Q: What does DFT (r2SCAN) give for tetragonal WSi2 (I4/mmm, tetragonal) (C11b phase, pure shear stress on the (011) plane in the [100] direction)?
A: The minimum eigenvalue of the acoustic tensor at 10.5% shear strain is 131.8 GPa and the minimum eigenvalue of the acoustic tensor at 14% shear strain is 99.9 GPa.